{"formula": "Al2SiTe", "sg": "I-42d", "xc": "the RPA on a second structure type (on r²SCAN's orbitals)", "relative energy of the α-NaFeO2-type form by the RPA [meV per atom]": 254, "absolute RPA energy difference from the α-NaFeO2-type form [meV per atom]": 254}
{"formula": "chalcopyrite MgP2Si", "sg": "I-42d", "xc": "the RPA on a second structure type (on r²SCAN's orbitals)", "relative energy of the α-NaFeO2-type form by the RPA [meV per atom]": 292, "absolute RPA energy difference from the α-NaFeO2-type form [meV per atom]": 292}
{"formula": "CuInTe2", "sg": "I-42d", "xc": "the RPA on a second structure type (on r²SCAN's orbitals)", "relative energy of the α-NaFeO2-type form by the RPA [meV per atom]": 181, "absolute RPA energy difference from the α-NaFeO2-type form [meV per atom]": 181}
{"formula": "CuZnTe2 (copper zinc telluride)", "sg": "I-42d", "xc": "the RPA on a second structure type (on r²SCAN's orbitals)", "relative energy of the α-NaFeO2-type form by the RPA [meV per atom]": 138, "absolute RPA energy difference from the α-NaFeO2-type form [meV per atom]": 138}
{"formula": "ZnBeSe2", "sg": "I-42d", "xc": "the RPA on a second structure type (on r²SCAN's orbitals)", "relative energy of the α-NaFeO2-type form by the RPA [meV per atom]": 466, "absolute RPA energy difference from the α-NaFeO2-type form [meV per atom]": 466}